Computed values

NbTeSe, freestanding sheet; PBE (remark: doubtful); electron work function: 5.03 eV
manganese selenide, freestanding sheet; LDA (remark: not the ground state); electron work function: 4.64 eV
VHfS2Se2, freestanding sheet, uniaxially strained by +2% along a shortest lattice vector, transverse dimensions unchanged; PBEsol (remark: doubtful); electron work function: 5.50 eV
HfZrNb2Se8 (hafnium zirconium niobium selenide), freestanding sheet; PBEsol; electron work function: 5.05 eV
NbWTe4 (niobium tungsten telluride), freestanding sheet, εyy = +3%, other strain components zero, y in-plane and ⊥ shortest lattice vector; PBEsol; electron work function: 5.03 eV
ZrSnS2Se2, freestanding sheet; PBEsol (remark: doubtful); electron work function: 5.97 eV
NbSSe, freestanding sheet, in-plane strain: +1%, biaxial; PW91 (remark: doubtful); electron work function: 5.94 eV
WVSe2Te2, freestanding sheet, in the WMoSe2Te2 lattice; RPBE (remark: doubtful); electron work function: 4.51 eV